r2SCAN+rVV10 gives TiTaTe4 (titanium tantalum telluride) (P-3m1, no. 164) a number of electrons in occupied 5p states per Te atom of 4.3 and a centre of gravity of the occupied Te 5p states with respect to the Fermi energy of -3.15 eV.
r2SCAN predicts that FeYb2S4 thiospinel has a number of electrons in occupied 5d states per Yb atom of 1.8, a number of electrons in occupied 4f states per Yb atom of 13.6, a centre of gravity of the occupied Yb 4f states with respect to the Fermi energy of -1.16 eV, a number of electrons in occupied 3d states per Fe atom of 6.1, a centre of gravity of the occupied Fe 3d states with respect to the Fermi energy of -4.80 eV and a number of electrons in occupied 3p states per S atom of 4.8.